GaLaOTe₂ in Pca2₁, #29
functional: r²SCAN
ΔEf: -1.8 eV atom⁻¹

BiInTe₂ in R3m, #160
functional: PET-OMAD-S (machine-learned potential)
ΔEf: -0.2 eV atom⁻¹

In₂Ag₂SSe₃ in C2, #5
functional: GGA-PBEsol
ΔEf: -0.4 eV atom⁻¹

Nb₃Zr₃C₄ in C2, #5
functional: HSE
ΔEf: -0.7 eV atom⁻¹

Mg₃BaTe₄ in P4/mmm, #123
functional: r²SCAN+D4
ΔEf: -1.1 eV atom⁻¹

Sc₂GeS₄ in C2/m, #12
functional: DFT-LDA
remark: doubtful: it includes the strain energy of another functional's geometry
ΔEf: -1.6 eV atom⁻¹

La₂Al in P4/mmm, #123
functional: GGA-PBEsol
ΔEf: -0.2 eV atom⁻¹

Zn₁₀TiZr in C2/m, #12
functional: rVV10
remark: doubtful: it includes the strain energy of another functional's geometry
ΔEf: -0.1 eV atom⁻¹

Al₃BP₄ in Pmm2, #25
functional: HSE
ΔEf: -0.5 eV atom⁻¹

Ag₂CuScY₂O₆ in C2, #5
functional: GGA-PBEsol
ΔEf: -2.3 eV atom⁻¹

Ga2SeS in Cm
functional: DFT-LDA
remark: doubtful: it includes the strain energy of another functional's geometry
ΔEf: -0.6 eV atom⁻¹

Al₂Ag₃Cu₃ in P6̄2m, #189
functional: optB88-vdW
remark: doubtful: it includes the strain energy of another functional's geometry
ΔEf: -0.1 eV atom⁻¹